{"formula": "intermediate in the aqueous cleavage of the Si-Si bond of SiH2(OH)-SiH2PH2 (a cluster model of phosphorus-doped silicon) by HF", "case": "3 further explicit waters, etchant at 1 mol/L, associative path; at this point: adduct", "xc": "B3LYP-D4/C-PCM", "Si(central)–Si(leaving) bond length [angstrom]": 2.356, "Si–F bond distance (new bond) [angstrom]": 1.814, "new bond–leaving group bond angle [°]": 91}
{"formula": "second transition state in the aqueous cleavage of the Si-Si bond of SiF-Si across the dimer of a nine-atom cage cut from Si(100) and capped with H (a cluster model of silicon) by HF", "case": "3 further explicit waters, etchant at 1 mol/L, associative path; at this point: Si-Si breaks", "xc": "B3LYP-D4/C-PCM", "Si(central)–Si(leaving) bond length [angstrom]": 3.386, "imaginary frequency magnitude [cm⁻¹]": 97}
{"formula": "first transition state in the aqueous oxidation of the Si-Si bond of Si(SiH3)(NH2)(OH)-SiH3 (a cluster model of silicon with nitrogen) by HO2⁻", "case": "3 further explicit waters, etchant at 1 mol/L, multistep oxidation; at this point: Si-O forms", "xc": "B3LYP-D4/C-PCM", "Si(central)–Si(leaving) bond length [angstrom]": 2.346, "imaginary frequency magnitude [cm⁻¹]": 82, "internuclear distance of the nascent Si–O bond [angstrom]": 2.338, "angle θ between the incipient bond and the bond to the leaving group (LG) [°]": 76}
{"formula": "first intermediate in the aqueous cleavage of the Si-Si bond of Si(SiH3)2(OH)-SiH3 (a cluster model of silicon) by F⁻", "case": "no further explicit waters, etchant at 1 mol/L, associative path; at this point: adduct", "xc": "B3LYP-D4/C-PCM", "Si(central)–Si(leaving) bond length [angstrom]": 2.356, "Si–F bond distance (new bond) [angstrom]": 1.790, "new bond–leaving group bond angle [°]": 92}
{"formula": "second intermediate in the aqueous cleavage of the Si-Si bond of SiF-Si at a corner of a ten-atom cage cut from silicon and capped with H, as on a (111) face (a cluster model of silicon) by HF2⁻", "case": "3 further explicit waters, etchant at 1 mol/L, associative path; at this point: with the bond broken and a new group on the center", "xc": "B3LYP-D4/C-PCM", "Si(central)–Si(leaving) bond length [angstrom]": 3.774}
{"formula": "third transition state in the aqueous cleavage of the Si-Si bond of Si(SiH3)(CH3)(OH)-SiH3 (a cluster model of silicon with carbon) by OH⁻", "case": "3 further explicit waters, etchant at 1 mol/L, associative path; at this point: H transfer", "xc": "B3LYP-D4/C-PCM", "Si(central)–Si(leaving) bond length [angstrom]": 4.004, "imaginary frequency magnitude [cm⁻¹]": 1105}
{"formula": "gas-phase oxidative insertion of Rh(acac) into Si2H6 to give Rh(SiH3)2(acac)", "case": "acac: acetylacetonate", "xc": "ωB97X-D3(BJ)", "length of the Si-Si bond of the second reactant that undergoes reaction [angstrom]": 2.33, "Mayer bond order for the Si-Si bond of the second reactant that undergoes reaction": 0.95, "net atomic charge of the reacting Si in reactant 2 by Hirshfeld partitioning [e]": 0.2}
{"formula": "the second intermediate in the aqueous cleavage of the Si-Si bond of SiH2(SiH3)-SiH3 (a cluster model of silicon) by OH⁻ with N(CH3)4⁺", "case": "3 further explicit waters, etchant at 1 mol/L, its parts already together, associative path; at this point: with the bond broken and a new group on the center", "xc": "B3LYP-D4/C-PCM", "Si(central)–Si(leaving) bond length [angstrom]": 4.129, "Si–O bond distance (new bond) [angstrom]": 1.664, "new bond–leaving group bond angle [°]": 45}
{"formula": "second intermediate in the aqueous cleavage of the Si-Si bond of SiH2(OH)-Si(GeH3)3 (a cluster model of SiGe) by OH⁻", "case": "3 further explicit waters, etchant at 1 mol/L, associative path; at this point: with the bond broken and a new group on the center", "xc": "B3LYP-D4/C-PCM", "Si(central)–Si(leaving) bond length [angstrom]": 4.137}
{"formula": "first transition state in the aqueous cleavage of the Si-Si bond of Si(OH)3-SiH3 (a cluster model of silicon) by water (helped by ethylenediamine)", "case": "3 further explicit waters, etchant at 1 mol/L, associative path; at this point: Si-O forms and 2 H transfers", "xc": "B3LYP-D4/C-PCM", "Si(central)–Si(leaving) bond length [angstrom]": 2.359, "imaginary frequency magnitude [cm⁻¹]": 498, "internuclear distance of the nascent Si–O bond [angstrom]": 1.993, "angle θ between the incipient bond and the bond to the leaving group (LG) [°]": 84}
{"formula": "second transition state in the aqueous oxidation of the Si-Si bond of SiH2-SiH2 in the ring SiH2(SiH2)3 (a cluster model of amorphous silicon) by HO2⁻", "case": "3 further explicit waters, etchant at 1 mol/L, multistep oxidation; at this point: Si-Si breaks", "xc": "B3LYP-D4/C-PCM", "Si(central)–Si(leaving) bond length [angstrom]": 3.193, "imaginary frequency magnitude [cm⁻¹]": 66}
{"formula": "first transition state in the aqueous cleavage of the Si-Si bond of SiH(SiH3)2-SiH3 (a cluster model of silicon) by H2F3⁻", "case": "3 further explicit waters, etchant at 1 mol/L, associative path; at this point: Si-F forms and 3 H transfers", "xc": "B3LYP-D4/C-PCM", "Si(central)–Si(leaving) bond length [angstrom]": 2.340, "imaginary frequency magnitude [cm⁻¹]": 600, "internuclear distance of the nascent Si–F bond [angstrom]": 1.955, "angle θ between the incipient bond and the bond to the leaving group (LG) [°]": 89}
{"formula": "first intermediate in the aqueous cleavage of the Si-Si bond of SiF3-Si(SiH3)3 (a cluster model of silicon) by water", "case": "3 further explicit waters, in pure water, associative path; at this point: adduct", "xc": "B3LYP-D4/C-PCM", "Si(central)–Si(leaving) bond length [angstrom]": 2.348, "Si–O bond distance (new bond) [angstrom]": 1.694, "new bond–leaving group bond angle [°]": 123}
{"formula": "first intermediate in the aqueous cleavage of the Si-Si bond of SiF3-Si(SiH3)3 (a cluster model of silicon) by OH⁻", "case": "3 further explicit waters, etchant at 1 mol/L, associative path; at this point: adduct", "xc": "B3LYP-D4/C-PCM", "Si(central)–Si(leaving) bond length [angstrom]": 2.354, "Si–O bond distance (new bond) [angstrom]": 1.671, "new bond–leaving group bond angle [°]": 122}
{"formula": "intermediate in the aqueous cleavage of the Si-Si bond of SiH3-SiH3 (a cluster model of silicon) by water", "case": "3 further explicit waters, in pure water, direct path with no adduct; at this point: with the bond broken and a new group on the center", "xc": "B3LYP-D4/C-PCM", "Si(central)–Si(leaving) bond length [angstrom]": 4.231, "Si–O bond distance (new bond) [angstrom]": 1.661, "new bond–leaving group bond angle [°]": 40}
{"formula": "intermediate in the aqueous cleavage of the Si-Si bond of SiH2(OH)-SiH(SiH3)2 (a cluster model of silicon) by water", "case": "3 further explicit waters, in pure water, direct path with no adduct; at this point: with the bond broken and a new group on the center", "xc": "B3LYP-D4/C-PCM", "Si(central)–Si(leaving) bond length [angstrom]": 4.903}